Simulation summary

With DFT (r2SCAN), we obtain for a scandium-on-aluminum substitution (ScAl) in Ta₂AlC [P6₃/mmc, no. 194] a Sc site moment, m(Sc) of 0 μ_B, a relaxation volume of 6.9 Å³, a shortest scandium-tantalum distance of 2.91 angstrom and a shortest scandium-aluminum distance of 3.05 angstrom. Calculations on perovskite SrZrO3 with 1 Mg for Zr and 1 W for Zr in 8 formula units (lowest arrangement found, stress-free, space group P-1, pseudocubic axes a ≤ b ≤ c, single domain at 0 K and fixed strain) with DFT (LDA) (remark: not checked against measurements) yield an ε_r along b between E = −1 and +1 MV/cm of 38.8, an induced polarisation along the b axis at 1 MV/cm of 3.35 μC/cm2 and an energy storage density at 1 MV/cm along b of 1.69 J/cm³. With r2SCAN on r2SCAN+rVV10 geometries, we obtain for a C atom (in a molecule with no bond to the surface; bonded to 2 H and 2 C; one of 2 alike) of intact adsorbed BuNH2 on Si(100)-(2×1) slab with one OH at the same end of every dimer in a row and one H at the opposite end (at a coverage of 0.85/nm²) (remark: the surface is metastable, as it has a lower form) an atoms-in-molecules (AIM) charge on C in the ground state of 0.09 e, a Bader charge of C with the core hole (hole charge included) of -1.03 e and an adsorbate's uptake of Bader electrons in response to core ionisation (overstates the charge transfer) of 0.07. Calculations on AlSb:C (F-43m, N_C = 2.7×10²⁰ cm⁻³, 1.56% of Sb sites) (non-SOC calculation, ordered array of charge-neutral dopants, undoped r2SCAN+rVV10 cell parameters) with DFT (r2SCAN) (remark: not checked against measurements) yield a doping-induced valence band edge shift (aligned at the host cores) of 0.025 eV, a spectral weight retained by the valence band edge of 98 %, a C character of the VBM of 0.4 %, a ΔE_CBM (doped minus undoped, host cores aligned) of -0.012 eV, a CBM spectral weight of 75 % and a C character at the bottom of the conduction band of 3.7 %. Calculations on the third transition state in the aqueous cleavage of the In-O bond of In(OH)2(H2O)-OGa(OH)2(H2O) (a cluster model of an oxide of In, Ga, Zn or Sn, such as IGZO or ITO) by oxalic acid (3 further explicit waters, etchant at 1 mol/L, a path on which the metal first binds the new group; at this point: In-O breaks) with B3LYP-D4/C-PCM yield an In-O bond distance (bond to the leaving group) of 2.791 angstrom. With rev-vdW-DF2, we obtain for AbC AcB-stacked ZrSSe on HfSe₂, with ZrSSe ordered Se-Zr-S from the bottom (anion positions in capital letters, lowest plane first, strained to remove the lattice mismatch) (remark: not checked against measurements) an electrostatic potential jump from the vacuum below to the vacuum above of 93.8 mV, an interlayer C-mode frequency (rigid-layer approximation) of 13.8 cm⁻¹ and a rigid-layer LBM frequency of 31.6 cm⁻¹. Calculations on the reaction Al(CH3)3(g) → Al(CH3)2* + CH3* (dissociative adsorption) at the two atoms of one dimer (bare As and bare As) on c(4×4)β reconstruction of clean AlAs(001) (middle dimer of its block, 1.28 nm² cell) with r2SCAN+rVV10 (remark: so low a frequency is only rough) yield a lower limit of the transition-state imaginary vibrational frequency of 82 cm⁻¹. Calculations on the gas-phase dissociative ionization e⁻ + Sb(NEtMe)2(OH) → Sb(NEtMe)(OH) + NEtMe⁺ (rearranged) + 2 e⁻ with r2SCAN-D4//ωB97X-D3(BJ) (remark: not checked against measurements) yield a thermodynamic energy threshold E_thr at 0 K of 7.53 eV.